DFT results

Q: What does r²SCAN with HSE06 band edges give for a lithium vacancy defect (Vac(Li)) in B1 LiH (at the allowed chemical potentials that minimize its formation energy)?
A: The defect formation energy with EF halfway between the VBM and CBM is 1.81 eV.

Task: estimate the HSE06 hybrid DFT result for an indium vacancy defect (Vac(In)) in Ra2In2O5 in Ima2 (Wyckoff position 4b at (0.25, 0.56, 0.02)).
Answer: trap level Et − Ev (−/3−) 1.54 eV and trap depth Ec − Et (−/3−) 0.35 eV

Q: What does r²SCAN+rVV10 give for Cs2TaCl6(110) surface in Fm-3m (2 Cl termination above Cs2TaCl2)?
A: The occupied surface-state energy referenced to the valence band top is 0.14 eV and the half the trace of the surface stress tensor (tensile positive) is 0.1 N/m.

Q: What does r2SCAN meta-GGA give for Mg3SeS2(103) surface in Immm (Mg3SeS2 termination above Mg3SeS2, from the bulk band edges)?
A: The CBM depth below vacuum is 2.4 eV.